Simulation summary

Formula	Symmetry	Case	Method	Remark	Result
near-interface V_O, SiO2 on Si-strained Si0.75Ge0.25(001)	-	5.7 Å into the amorphous SiO2 from interface 1, total charge 0, reaction: Si-Si + a free H atom → Si• + H-Si, or a bridge of H	r²SCAN + harmonic transition-state theory	one path at one site in one model; only H's modes are counted; no tunnelling; not checked against measurements	deuterium kinetic isotope effect (k_H/k_D) for the backward reaction at 125 °C 4.3; deuterium kinetic isotope effect (k_H/k_D) for the backward reaction at 400 °C 2.3
zincblende InP	F-43m	substitutional nitrogen impurity at the phosphorus site adjacent to a vacant phosphorus site, charge 0, spin 1/2, about C1 symmetry, nucleus: In with 4 P at 2.56 to 2.57 Å, 4.27 Å from the atom with the most spin	PBEsol on HSE06 geometries	this charge is never the stable one	net spin within the atom's Voronoi cell 0.013 electrons